DFT results

Y2HfGeO7 (Cm) by GGA-PBE -> computed min. direct gap 4.529 eV